MgBePb2As4 (space group I-4) | PET-OMAD-S (machine-learned potential) | bulk modulus: 49 GPa
rhombohedral In4Ga3P7 (space group R3m) | PET-OMAD-S (machine-learned potential) | bulk modulus: 69 GPa
tetragonal Y4Ti4Sn3Ge (space group I4mm) | PET-OMat-S (machine-learned potential) | bulk modulus: 75 GPa
tetragonal Y2O2BrI (space group P4mm) | LDA | bulk modulus: 41 GPa